formula; space group; theory; result
Mo4SiSe8; F-43m; r2SCAN+rVV10; magnetic moment per atom 0.00 μ_B/atom
Sn19Ge4; I-43m; r2SCAN; atomic volume 35.8 Å³ per atom